Computed values

HSE06 on r2SCAN geometries predicts that an In atom (bonded to 6 O; 3.85 Å from the defect) at an O vacancy holding one H (charge +1; as H on metal; the missing O was bonded to 2 In and 2 Ga; nearest metals Ga at 2.0 Å, In at 2.0 Å, In at 2.2 Å, Ga at 2.5 Å and Ga at 3.7 Å) in amorphous ternary oxide containing indium and gallium in a mole ratio of 2 to 1 (remark: such values missed their lab check, which had only other elements; a learned potential made the glass) has a ¹¹⁵In C_Q of -160 MHz.
r2SCAN+rVV10 on rescaled r2SCAN geometries gives an interstitial B atom (B$_{i}$) in Ta$_4$N$_5$ (space group I4/m, #87) (lowest-energy site, B coordinated by 3 N, relative to α-rhombohedral B) (remark: not checked against measurements) a solution energy without ZPE correction of 2.91 eV.